Simulation summary

Formula & Symmetry & System & Method & Remark & Result \\
\hline
SiI$_{3}$* dissociation to SiI$_{2}$* and I* on NiSi(010) with mixed Ni/Si termination (indexed with b < a < c) & - & - & optB88-vdW//rev-vdW-DF2 & the same calculation in rev-vdW-DF2 missed its lab check; an adsorbate has partly split & reaction barrier measured from the adsorbed reactant 0.14 eV \\
HBr adsorbed on the clean β-Si$_{3}$N$_{4}$(10$\bar{1}$0) surface & - & not dissociated, surface concentration 0.76E14 cm-2 & ωB97M-V//r2SCAN+rVV10 & not checked against measurements; at best metastable, as a reacted form is lower in r2SCAN+rVV10 & adsorption energy, defined as E(adsorbate/surface) − E(surface) − E(free adsorbate) -0.69 eV \\
shorted Hf$_{0.5}$Zr$_{0.5}$O$_{2}$-based FeCAP (Pca21 phase, (111) orientation) with Rh(111) electrodes & - & 6 cation planes thick, ordered alloy, fcc Rh strained to fit the film, abrupt single-domain model, polarization counted from cubic fluorite, with 1 O removed for each outermost cation at its top interface, polarized away from the top interface & RPBE on r2SCAN+rVV10 geometries & not checked against measurements & change in electron barrier height at the top interface relative to the stoichiometric interface -0.37 eV \\
Ge & - & C$_{\mathrm{Ge}}$–As$_{\mathrm{Ge}}$ center, total spin moment of 0 μB in the +1 charge state and 1 μB in the 0 charge state & DFT (r2SCAN) & the pair isn't bound at some charges & mass-weighted displacement ΔQ between charge states +1 and 0 5.29 amu^½ Å; maximum ionic displacement between the +1 and 0 charge states 0.58 Å \\
the reaction Cu(P(CH3)3)(acac)(g) + 3 Al(C2H5)3(g) → CuAl2(s) + Al(C2H5)2(acac)(g) + P(CH3)3(g) + 7/2 C2H4(g) + 7/2 C2H6(g) & - & acac: acetylacetonate & optB88-vdW//rev-vdW-DF2 & this method missed its lab check, putting depositions too far uphill & ΔE$_{elec}$ of reaction -2.14 eV; ΔG$_{rxn}$ (200 °C, each gas at 1 bar) -5.07 eV; ΔG$_{rxn}$ (300 °C, each gas at 1 bar) -5.64 eV; ΔG$_{rxn}$ (400 °C, each gas at 1 bar) -6.19 eV \\
a-InGaZnO (In:Ga:Zn = 4:2:3) & - & interstitial H (charge 0; as H on metal; nearest metals In at 2.0 Å, In at 2.2 Å, Ga at 2.3 Å, In at 2.5 Å and In at 3.3 Å) & hybrid DFT (HSE06) & not checked against measurements; a learned potential made the glass & energy gained per defect on disproportionation into the two neighbouring charge states, positive if this form is never stable, hydride only at -1 2.13 eV \\
non-crystalline Ga-Zn oxide of metal composition Ga:Zn = 1:1 & - & Ga atom (bonded to 4 O; 3.42 Å from the defect) at an O vacancy holding one H (charge -1; as H on metal; the missing O was bonded to 1 Ga and 2 Zn; nearest metals Zn at 1.5 Å, Zn at 2.1 Å, Ga at 2.7 Å, Ga at 2.9 Å and Ga at 3.4 Å) & DFT (r2SCAN) & not checked against measurements; a learned potential made the glass; metals trap two of the electrons; without the cell's charged background, about 0.2 eV higher per unit of positive charge; with the core hole its sign may differ & initial-state Ga 1s core-level binding energy shift relative to the Ga average in the defect-free film -0.32 eV; initial-state Ga 1s core-level shift (CLS) from the same atom's binding energy in the pristine structure -0.14 eV \\
Al$_{4}$Ca & I4/mmm & V$_{\mathrm{Ca}}$–O$_{\mathrm{i}}$ center & RPBE & not checked against measurements & formation energy above that of the most favorable O site, at the Al-rich extreme where the formation energy of a native defect falls to zero 0.06 eV; formation energy above that of the most favorable O site, at the Ca-rich extreme where the formation energy of a native defect falls to zero 2.91 eV; E$_{f}$ − E$_{f}$,min for O sites at mid-range chemical potentials 1.34 eV \\
amorphous Ga-Zn oxide (Ga:Zn = 1:2) & - & Ga atom (bonded to 4 O; 2.37 Å from the defect) at interstitial H (charge -1; as a hydroxyl; nearest metals Ga at 2.4 Å, Zn at 2.4 Å, Zn at 2.5 Å, Zn at 2.6 Å and Zn at 2.7 Å) & HSE06 on r2SCAN geometries & such values missed their lab check; a learned potential made the glass; metals trap two of the electrons, and in HSE06 such forms are almost never as stable as charge +1 & ⁷¹Ga quadrupole coupling constant (C_Q) 19.2 MHz \\
amorphous HfO2 on amorphous InGaZn4O7 & - & Zn atom (bonded to 3 O at 1.95 to 2.00 Å; 2.2 Å from the defect's centre; 1.5 Å into the amorphous InGaZn4O7 from the interface) at an O vacancy with added 2 H (charge +4; 0.5 Å into the amorphous InGaZn4O7 from the interface) in a stack & r2SCAN ΔSCF on HSE06 geometries & atoms' shifts narrowly missed their lab check; one small model of the interface; includes a wider rearrangement of the stack; an unsure alignment; atoms move off their sites; the passivant doesn't stay bonded at the defect; the defect has rebonded away from its first site & zinc 2p binding energy minus its average over the interior of the amorphous InGaZn$_{4}$O$_{7}$ lacking the defect 0.77 eV \\
polar Pca2₁ phase of Hf$_{0.5}$Zr$_{0.5}$O$_{2}$ with 6.25 cat.% Sr and compensating vacancies on 3.12% of O sites & - & (001) epitaxial film, biaxial strain of 0%, alloy modelled by one Hf$_{15}$Zr$_{15}$Sr$_{2}$O$_{62}$ SQS, spatially uniform switching where the spacer layers turn polar and the polar layers turn into spacers & DFT (r2SCAN) & the same calculation in r2SCAN+rVV10 missed its lab check; real films switch at far lower fields & intrinsic coercive field from the maximum slope of the switching path, forward 6.6 MV/cm; intrinsic coercive field from max. dE/dP along the path, backward switching 3.6 MV/cm \\
solid Mg(C11H25N2Si)2 (C11H25N2Si has SMILES CC(C)[N-][Si](C)(C)CN1CCCCC1) & - & molecular crystal, space group P21/c, 4 formula units per primitive cell & r2SCAN+rVV10//rev-vdW-DF2 & the same calculation in rev-vdW-DF2 missed its lab check on differences between like compounds & static energy of sublimation ΔE$_{sub}$, phonons and molecular vibrations excluded 148.8 kJ/mol; enthalpy of sublimation at 298 K, estimated as the static sublimation energy minus 2RT 143.8 kJ/mol \\
Ta & P4$_{2}$/mnm & Li$_{\mathrm{Ta}}$, most stable of the symmetry-inequivalent sites & RPBE on r2SCAN geometries & not checked against measurements & solution energy of Li relative to bulk Li 1.50 eV \\
diffusion of Ti along the Σ11 (113)[1$\bar{1}$0] symmetric tilt GB in fcc Rh & - & - & RPBE & the same calculation in r2SCAN missed its lab check & substitutional Ti energy relative to the most stable Ti site there 0.00 eV; relative stability of the Ti_Rh–V_Rh pair (energy above the most stable Ti state there) 1.33 eV \\
antipolar Pbca phase of Hf$_{0.5}$Zr$_{0.5}$O$_{2}$ with Ca substituted on 6.25% of the cation sites and 3.12% of the O sites vacant for charge compensation & - & epitaxial constraint: polar phase (111), biaxial strain -2%, orientation of lowest energy for this phase, 1 SQS, Hf$_{15}$Zr$_{15}$Ca$_{2}$O$_{62}$ & HSE06 on r2SCAN+rVV10 geometries & not checked against measurements & calculated band-gap energy (counting any defect levels) 5.5 eV \\
α-cristobalite SiO$_{2}$(101) with a single-silanol density of 4.9 nm⁻² & - & band of the symmetric Si-O stretch of O bonded to two Si (mixed with the Si-C stretch of CH2 bonded to C and Si; skeletal bend at Si bonded to C and three O; one mode per cell) at the reacting site after the step O-H* + Si(nPr)(OMe)3 → O-Si(nPr)(OMe)2* + MeOH, lateral cell size 1.6 nm² & DFT (PBEsol) & the product may have lower forms & d$_{avg}$ of the bonds involved in the stretching mode 1.625 Å \\
fluorinated ZnO(10$\bar{1}$0) (wurtzite, rearranged, with F) + 1.5 adsorbed HF per nm² & - & removal of one surface atom as H2O(g), lateral cell area of 1.34 nm² & RPBE//r2SCAN+rVV10 & not checked against measurements; a rebuilt layer, which a real surface needn't reach; an upper bound & removal energy at the easiest site found, with any ligands taken from the surface 1.04 eV \\
AlN & - & Pt$_{\mathrm{i}}$, direction-averaged, at a neutral defect density of 1e20 cm^-3 & PBEsol (partly with r2SCAN force constants) + T-matrix and Boltzmann transport & the same calculation in r2SCAN missed its lab check & 200 K lattice thermal conductivity 79.9 W m⁻¹ K⁻¹; 400 K lattice thermal conductivity 61.9 W m⁻¹ K⁻¹; 600 K lattice thermal conductivity 49.7 W m⁻¹ K⁻¹ \\
HfO$_{2}$/SiO$_{2}$ bilayer on (001) silicon & - & Si atom (bonded to 4 O at 1.61 to 1.62 Å; 2.6 Å from the defect's centre; 2.7 Å into the amorphous SiO2 from the Si/SiO2 interface at the channel's lower face) at an O vacancy (charge 0; 2.5 Å into the amorphous SiO2 from the Si/SiO2 interface at the channel's lower face) in a stack & HSE06 ΔSCF & atoms' shifts narrowly missed their lab check; one small model of the interface; atoms move off their sites; the frozen core made Si's shifts 12% too large in test molecules & XPS binding-energy shift of Si 2p from the same atom's defect-free value -0.38 eV \\
reaction Ru(C6H6)(tmm)* → Ru(CH2C(CH)CH2)(C6H6)* + H* on Ru(0001) precovered with 10.1 O per nm² & - & 1.59 nm² cell, tmm: trimethylenemethane & harmonic transition-state theory on rev-vdW-DF2 & this method missed its lab check on clean surfaces' barriers; any barrier to entering the layer is left out; may be too fast, as any rise to the separated fragments isn't counted & log10 of the reactive sticking coefficient at 300 °C, neglecting site blocking by the layer -3.8 \\
a-InGaZnO (In:Ga:Zn = 10:1:1) & - & In atom (bonded to 6 O; 3.16 Å from the defect) at interstitial H (charge -1; as a hydroxyl; nearest metals Ga at 2.4 Å, In at 2.6 Å, In at 2.7 Å, In at 2.7 Å and In at 3.2 Å) & HSE06 on r2SCAN geometries & such values missed their lab check, which had only other elements; a learned potential made the glass; metals trap two of the electrons, and in HSE06 such forms are almost never as stable as charge +1; includes a lasting rearrangement of the glass & ¹¹⁵In quadrupolar coupling constant C_Q -146 MHz \\
β-Ga2O3 & C2/m & Hf on Ga's site next to Zn on Ga's site, charge +1, spin 1/2, on the Ga site with 4 O at a mean 1.84 Å and the Ga site with 6 O at a mean 2.00 Å, about C1 symmetry, nucleus: O with 3 Ga at 1.87 to 2.03 Å, 2.38 Å from the atom with the most spin & PBEsol on HSE06 geometries & - & a$_{iso}$(¹⁷O) -35.8 MHz; axial component of the ¹⁷O hyperfine tensor, (A∥ − A$_{iso}$)/2 -42.8 MHz; ¹⁷O quadrupole coupling constant 0.86 MHz; ∫(ρ↑ − ρ↓) dV over the atom's Voronoi cell 0.270 electrons \\
gas-phase reaction Ru(dmpd)2 + SiH(NH2)3 → RuH(dmpd) + Si(NH2)3(CH(C(CH2)(CH3))2) & - & second reactant: a molecular model of a hydride on nitride; surface modeled: silicon nitride; dmpd: 2,4-dimethylpentadienyl & transition-state theory with Eckart tunneling on ωB97M-V//ωB97X-D3(BJ) & not checked against measurements; another of the model's groups binds in the highest saddle, which may lie too low & log10 rate constant (cm3 molecule-1 s-1, 100 °C, high-P limit) -39.7; log10 rate constant (cm3 molecule-1 s-1, 200 °C, high-P limit) -33.3; log10 rate constant (cm3 molecule-1 s-1, 300 °C, high-P limit) -30.1; log10 rate constant (cm3 molecule-1 s-1, 400 °C, high-P limit) -28.0 \\
gas-phase ion-pair formation e⁻ + Si(OMe)3(acac) → Si(OMe)2(acac)⁺ + OCH3⁻ + e⁻ & - & acac: acetylacetonato & B2GP-PLYP-D3(BJ)//ωB97X-D3(BJ) & not checked against measurements & thermochemical threshold E$_{th}$(0 K) 6.99 eV \\